Calculated properties

Mg2Hg2SSe3 (space group P3m1), -1% biaxial strain in the (10-10) plane / r²SCAN (remark: without LO-TO splitting) / highest optical phonon frequency at Γ: 351 cm^-1
trigonal PbCdSSe (space group P3m1) / GGA-PBEsol (remark: without LO-TO splitting) / highest optical phonon frequency at Γ: 293 cm^-1
tetragonal ordered AuBr$_{0.5}$I$_{0.5}$ (space group P$\bar{4}$2$_1$m), P = 2 GPa / rVV10 (remark: without LO-TO splitting) / highest optical phonon frequency at Γ: 222 cm^-1
rhombohedral Na$_2$MnSnCl$_6$ (space group R3) / PET-OMat-S (machine-learned potential) (remark: without LO-TO splitting) / highest optical phonon frequency at Γ: 237 cm^-1
tetragonal HfNi$_2$P$_2$ (space group I4/mmm) / r²SCAN (remark: without LO-TO splitting) / highest optical phonon frequency at Γ: 484 cm^-1
monoclinic ordered Pd$_2$In$_{0.5}$Ga$_{0.5}$Al$_2$ (space group C2/m), P = 6 GPa / MACE-MPA-0 (machine-learned potential) (remark: without LO-TO splitting) / highest optical phonon frequency at Γ: 340 cm^-1
trigonal ordered Mg$_{0.5}$Hg$_{0.5}$Se$_{0.75}$Te$_{0.25}$ (space group P3m1), ε$_{biax}$ = +2% in the (0001) plane / r²SCAN (remark: without LO-TO splitting) / highest optical phonon frequency at Γ: 299 cm^-1
V3Mo5 (space group Im-3m) / GGA-PBEsol (remark: without LO-TO splitting) / highest optical phonon frequency at Γ: 298 cm^-1
Bi3Sb2Se (space group P-3m1) / LDA (remark: without LO-TO splitting) / highest optical phonon frequency at Γ: 134 cm^-1
LuWF6 (space group Fm-3m) / r²SCAN (remark: without LO-TO splitting) / highest optical phonon frequency at Γ: 635 cm^-1
rhombohedral NiPt (space group R$\bar{3}$m), ε$_{biax}$ = +2.25% in the (10$\bar{1}$0) plane / r²SCAN (remark: without LO-TO splitting) / highest optical phonon frequency at Γ: 205 cm^-1
Ba2HFI2 (space group P-4m2, no. 115) / GGA-PBEsol (remark: without LO-TO splitting) / highest optical phonon frequency at Γ: 761 cm^-1
trigonal CsPbAlCl$_6$ (space group P312) / r²SCAN (remark: without LO-TO splitting) / highest optical phonon frequency at Γ: 331 cm^-1
orthorhombic V$_3$Cu (space group Cmmm) / r²SCAN (remark: without LO-TO splitting) / highest optical phonon frequency at Γ: 279 cm^-1
CSi3 (space group P-6m2), +2.25% biaxial strain in the (0001) plane / GGA-PBEsol (remark: without LO-TO splitting) / highest optical phonon frequency at Γ: 744 cm^-1
tetragonal hafnium germanate (space group I4$_1$/a) / SevenNet-l3i5 (machine-learned potential) (remark: without LO-TO splitting) / highest optical phonon frequency at Γ: 752 cm^-1
tetragonal Pd$_2$AuIn (space group P4/mmm) / r²SCAN (remark: without LO-TO splitting) / highest optical phonon frequency at Γ: 178 cm^-1
BaInZn2Ge (space group Imm2) / GGA-PBEsol (remark: without LO-TO splitting) / highest optical phonon frequency at Γ: 195 cm^-1
Ni6In2N (space group Fm-3m) / HISS (remark: without LO-TO splitting) / highest optical phonon frequency at Γ: 574 cm^-1
cubic Ba$_2$LaSbO$_6$ (space group Fm$\bar{3}$m) / r²SCAN (remark: without LO-TO splitting) / highest optical phonon frequency at Γ: 756 cm^-1
rhombohedral ScAl$_2$CNO (space group R$\bar{3}$m), uniaxial strain ε = +1.5% along [11$\bar{2}$0] / r²SCAN (remark: without LO-TO splitting) / highest optical phonon frequency at Γ: 774 cm^-1
rhombohedral ordered CuS$_{0.5}$Te$_{0.5}$ (space group R3m) / GGA-PBEsol (remark: without LO-TO splitting) / highest optical phonon frequency at Γ: 331 cm^-1
monoclinic As$_2$SSe$_2$ (space group C2/m) / vdW-DF2 (remark: without LO-TO splitting) / highest optical phonon frequency at Γ: 302 cm^-1
tetragonal SrRh$_2$As$_2$ (space group I4/mmm), [001] axis strained by +3.6%, remaining dimensions unchanged / HSE (remark: without LO-TO splitting) / highest optical phonon frequency at Γ: 253 cm^-1